Simulation summary

Crystal; Space group; Case; Functional; Result
monoclinic Al₃InAs₄; Cm; (010) face, 8.2 Å thick layer; PBEsol; "average nearest-neighbor distance 2.464 angstrom; film thickness (nucleus to nucleus) 6.901 angstrom; shortest nearest-neighbor distance 2.426 angstrom"
yttrium orthoaluminate (YAlO₃); -; thin (11-20)-oriented layer, slab thickness of about 11 Å, indexed in the ordered cell, O atoms nearest the surface replaced with S; PBE; "average nearest-neighbor distance 1.994 angstrom; out-of-plane distance between the outermost atoms 11.21 angstrom; substituent–host nearest-neighbor distance in the film 2.301 angstrom"